Computed values

HNMe2 adsorbed on Si(100)-(2×1), with one Br on each dimer atom (intact molecule, surface coverage 0.85 nm^-2) was studied in r²SCAN+rVV10, where its shortest nonbonded distance from adsorbate H to surface Br equals 3.02 Å.